DFT results

| crystal | symmetry | functional | result |
|---|---|---|---|
| Sr₂MnPd₃As₄ | P-4m2 | DFT-r2SCAN | stiffness coefficient c11 129 GPa; stiffness coefficient c12 54.2 GPa; stiffness coefficient c13 70.8 GPa; stiffness coefficient c33 128 GPa; stiffness coefficient c44 38.9 GPa; stiffness coefficient c66 24.3 GPa |
| Zn₆Ga₂Al | P-1 | DFT-r2SCAN | stiffness coefficient c11 108 GPa; stiffness coefficient c12 69.3 GPa; stiffness coefficient c13 57.1 GPa; stiffness coefficient c22 136 GPa; stiffness coefficient c23 78.2 GPa; stiffness coefficient c33 89.4 GPa |
| TlCuSe₂ | I-42d | DFT-r2SCAN | stiffness coefficient c11 69.4 GPa; stiffness coefficient c12 47.6 GPa; stiffness coefficient c13 46.5 GPa; stiffness coefficient c33 70.0 GPa; stiffness coefficient c44 29.0 GPa; stiffness coefficient c66 29.5 GPa |
| ζ-CoZn₁₃ | - | DFT-r2SCAN | stiffness coefficient c44 54.8 GPa; stiffness coefficient c55 50.3 GPa; stiffness coefficient c66 70.4 GPa; stiffness coefficient c15 -5.6 GPa; stiffness coefficient c25 -2.7 GPa; stiffness coefficient c35 5.3 GPa |